Within LAK on r2SCAN geometries, an O atom (bonded to 2 In and 1 Ga at 1.81 to 2.15 Å) in low-density amorphous structure of InGaZnO4 at 4.75 grams per cubic centimetre (quenched sample no. 7, free of defects) (remark: such values missed their lab check; a learned potential made the glass) is found to have a quadrupole coupling C_Q of ¹⁷O of -3.72 MHz.